Computed values

We ran hybrid DFT (HSE06) on the sodium chromium sulfide NaCr3S5 (No. 12) and found that its calculated minimum direct energy gap is 2.32 eV.